Simulation summary

VIrCoNi (Pmmm) by r²SCAN (remark: doubtful) => energy of formation -0.31 eV per atom
NbO (I-4m2) by r²SCAN => energy of formation -1.65 eV per atom [measured: NbO (Pm-3m): formation enthalpy -418.2 kJ/mol (298 K)]